tetragonal Cu2O5RbV (P4mm) by HSE06 → calculated least direct gap 3.19 eV